At the r2SCAN level, HfTi<sub>3</sub>As<sub>2</sub> [I4mm, no. 107] shows a magnetic moment per atom of 0.00 μB per atom. According to r2SCAN, PtSbS [P2<sub>1</sub>3, no. 198] has a magnetic moment per atom of 0.00 μB per atom. According to r2SCAN+rVV10, cubic boron arsenide has a magnetic moment per atom of 0.00 μB per atom. At the r2SCAN level, LiWRu<sub>2</sub> [Fm-3m, no. 225] shows a magnetic moment per atom of 0.00 μB per atom. According to r2SCAN, PaMnSi [Pnma, no. 62] has a magnetic moment per atom of 0.00 μB per atom. According to r2SCAN, Al<sub>2</sub>CS [P-3m1, no. 164] has a magnetic moment per atom of 0.00 μB per atom. According to r2SCAN, AgMg2InTe4 [I-42m] has a magnetic moment per atom of 0.00 μB per atom. At the r2SCAN level, Ba<sub>2</sub>CdTe<sub>3</sub> [Pnma, no. 62] shows a magnetic moment per atom of 0.00 μB per atom. At the r2SCAN level, Sr<sub>4</sub>Hf<sub>3</sub>O<sub>10</sub> [I4/mmm, no. 139] shows a magnetic moment per atom of 0.00 μB per atom. According to r2SCAN, Co<sub>2</sub>Al<sub>5</sub> [P6<sub>3</sub>/mmc, no. 194] has a magnetic moment per atom of 0.00 μB per atom. At the r2SCAN level, elpasolite Cs<sub>2</sub>KScCl<sub>6</sub> shows a magnetic moment per atom of 0.00 μB per atom. At the r2SCAN level, Sc<sub>4</sub>HfN<sub>4</sub> [I4/m, no. 87] shows a magnetic moment per atom of 0.00 μB per atom. According to r2SCAN, K<sub>2</sub>Ni<sub>3</sub>F<sub>8</sub> [C2/m, no. 12] (remark: the magnetic order is undecided) has a magnetic moment per atom of 0.46 μB per atom. At the r2SCAN level, NbNi<sub>12</sub>Sb<sub>3</sub> [Pmm2, no. 25] shows a magnetic moment per atom of 0.00 μB per atom. At the r2SCAN level, ZnBe<sub>3</sub>O<sub>4</sub> [I-42m, no. 121] shows a magnetic moment per atom of 0.00 μB per atom. According to r2SCAN, BaLaMgRuO<sub>6</sub> [I-4, no. 82] has a magnetic moment per atom of 0.00 μB per atom.